4Hb-TaS2 [P63/mmc], Cd dopant on a Ta site (site 2 of 2), 1 in 12 / optB88-vdW / DOS near EF (about ±0.4 eV): 0.474 states/eV per atom